DFT results

We ran MACE-MPA-0 (machine-learned potential) on Ga₄ZnNi (C2/m) and found that its volume is 17.0 Å³ per atom.

We ran DFT (PBEsol) on Al5BN6 (R3) (+0.5% biaxial strain in the (0001) plane) and found that its average electron effective mass is 0.34 m_0.

We ran DFT (PBEsol) on PbSrSbI (R3m) and found that its calculated E_gap is 1.21 eV.

When Mo₃Nb₂HfN₆ (P3m1) (-1.5% [1-100] uniaxial strain) is calculated with PET-MAD-S 1.6 (machine-learned potential), the E(ε) − E(0) is 2.780 meV atom⁻¹ and the axial stress under uniaxial loading (tensile positive) is -5.687 GPa.

We ran SevenNet-l3i5 (machine-learned potential) on VTiHfN₃ (P3m1) (ε_biax = +0.8% in the (11-20) plane) and found that its volume is 10.0 Å³ per atom.

When FeRu (Cmmm) is calculated with vdW-DF2, the total magnetic moment per atom is 1.53 μB/atom.

When CdSnMg₂O₄ (P4/mmm) is calculated with AM05, the density of states within about 0.2 eV of the Fermi energy is 0.104 states/eV per atom.

When InGaS2 (P63mc) (+3% biaxial strain in the (0001) plane, other dimensions held) is calculated with r2SCAN+D3(BJ), the average electron effective mass is 0.19 m_0.